First-principles data

intermediate state in Hf-O bond cleavage by Cl⁻(aq) in HfO$_{2}$ modeled as the cluster Hf(OH)$_{3}$-OHf(OH)$_{3}$, 3 further explicit waters, etchant at 1 mol/L, a path on which the metal first binds the new group; at this point: with the bond whole and a new group other than water on the metal by B3LYP-D4/C-PCM -> internuclear distance of the scissile Hf–O bond to the leaving group 2.178 angstrom, new-bond length d(Hf–Cl) 2.586 angstrom, new bond–leaving group bond angle 86 °
the first intermediate in the aqueous cleavage of the Hf-O bond of Hf(OH)3-OHf(OH)3 (a cluster model of HfO2) by H2PO4⁻, 3 further explicit waters, etchant at 1 mol/L, a path on which the metal first binds the new group; at this point: with the bond whole and a new group other than water on the metal by B3LYP-D4/C-PCM -> internuclear distance of the scissile Hf–O bond to the leaving group 1.996 angstrom
product complex of the gas-phase reaction Hf(CH3O)(MeCp)2(CH3) + Si(OH)(NH2)3 → Hf(OSi(NH2)3)(MeCp)2(CH3) + CH3OH, singlet; second reactant: a molecular model of a silanol on nitride; surface modeled: silicon nitride by ωB97X-D3(BJ) -> interatomic distance R(Hf-O) for the bond cleaved during the reaction 4.10 angstrom, MBO(Hf–O) for the bond broken during the reaction 0.00, interatomic distance R(H-O) for the bond cleaved during the reaction 2.96 angstrom, MBO(H–O) for the bond broken during the reaction 0.00, Hf-O bond distance (bond that forms during the reaction) 1.97 angstrom, Mayer bond order for the hafnium–oxygen bond established in the course of the reaction 0.93
second transition state in the aqueous cleavage of the Hf-O bond of Hf(OH)3-OHf(OH)3 (a cluster model of HfO2) by acetic acid, 3 further explicit waters, etchant at 1 mol/L, a path on which the metal first binds the new group; at this point: H transfer by B3LYP-D4/C-PCM -> internuclear distance of the scissile Hf–O bond to the leaving group 2.388 angstrom, magnitude of the imaginary wavenumber 676 cm^-1
intermediate state in Hf-O bond cleavage by F⁻(aq) in HfO$_{2}$ modeled as the cluster Hf(OH)$_{3}$-OHf(OH)$_{3}$, 3 further explicit waters, etchant at 1 mol/L, a path on which the metal first binds the new group; at this point: with the bond whole and a new group other than water on the metal by B3LYP-D4/C-PCM -> internuclear distance of the scissile Hf–O bond to the leaving group 2.186 angstrom, new-bond length d(Hf–F) 2.062 angstrom, new bond–leaving group bond angle 84 °
transition state of the gas-phase reaction Hf(CH3O)3Cp + HOSiH2OSiH2OH → Hf(OSiH2OSiH2OH)(CH3O)2Cp + CH3OH, singlet path; second reactant: a molecular model of a pair of neighbouring silanols; surface modeled: silica by ωB97X-D3(BJ) -> interatomic distance R(Hf-O) of the cleaving bond 2.14 angstrom, Mayer bond order of the breaking Hf–O bond 0.63, interatomic distance R(H-O) of the cleaving bond 1.16 angstrom, Mayer bond order of the breaking H–O bond 0.51, r(Hf–O) for the bond being formed 2.27 angstrom, Mayer bond order of the developing hafnium–oxygen bond 0.45
the reactant complex of the gas-phase reaction Hf(CH3O)3Cp + SiH(NH2)3 → HfH(CH3O)2Cp + Si(NH2)3(OCH3), singlet; second reactant: a molecular model of a hydride on nitride; surface modeled: silicon nitride by ωB97X-D3(BJ) -> interatomic distance R(Hf-O) for the bond cleaved during the reaction 1.99 angstrom, MBO(Hf–O) for the bond broken during the reaction 0.85, interatomic distance R(Si-H) for the bond cleaved during the reaction 1.48 angstrom, MBO(Si–H) for the bond broken during the reaction 0.96, Hf-H bond distance (bond that forms during the reaction) 3.73 angstrom, Mayer bond order for the hafnium–hydrogen bond established in the course of the reaction 0.00
gas-phase reaction Hf(CH3)2Cp2 + C6H5OH → Hf(OC6H5)(CH3)Cp2 + CH4, second reactant: a molecular model of a phenolic hydroxyl; surface modeled: an oxidised carbon mask, or a resist by ωB97X-D3(BJ) -> Hf-O distance (new bond, first product) 1.99 angstrom, BO_Mayer(Hf–O) of the new bond in product 1 0.94, Hirshfeld charge q(Hf) in the first product 0.57 e, d(H–C) of the new bond in the second product 1.10 angstrom, MBO of the newly formed H–C bond in product 2 1.00
second intermediate (Int2) for HF$_{2}$⁻ attack on Hf(OH)$_{3}$-OHf(OH)$_{3}$ (a cluster representing HfO$_{2}$) leading to Hf–O bond rupture in water, 2 further explicit waters, etchant at 1 mol/L, a path on which the metal first binds the new group; at this point: with the bond whole and a new group other than water on the metal by B3LYP-D4/C-PCM -> internuclear distance of the scissile Hf–O bond to the leaving group 2.147 angstrom, new-bond length d(Hf–F) 2.004 angstrom, new bond–leaving group bond angle 179 °
gas-phase reaction HfI4 + Si(OCH3)(OSiH3)3 → Hf(CH3O)I3 + SiI(OSiH3)3, second reactant: a molecular model of a methoxy group; surface modeled: silica by ωB97X-D3(BJ) -> Hf-O distance (new bond, first product) 1.87 angstrom, BO_Mayer(Hf–O) of the new bond in product 1 1.21, Hirshfeld charge q(Hf) in the first product 0.52 e, d(Si–I) of the new bond in the second product 2.43 angstrom, MBO of the newly formed Si–I bond in product 2 1.07, Si Hirshfeld charge (reaction site, product 2) 0.53 e
the second intermediate in the aqueous cleavage of the Hf-O bond of Hf(OH)3-OHf(OH)3 (a cluster model of HfO2) by H2SO4, 3 further explicit waters, etchant at 1 mol/L, its parts already together, a path on which the metal first binds the new group; at this point: with the bond whole and a new group other than water on the metal by B3LYP-D4/C-PCM -> internuclear distance of the scissile Hf–O bond to the leaving group 2.351 angstrom
Hf(OH)$_{3}$-OAl(OH)$_{2}$(H$_{2}$O) dissolved in water, pre-attack state, target bond denoted by the dash by B3LYP-D4/C-PCM -> internuclear distance of the scissile Hf–O bond to the leaving group 1.938 angstrom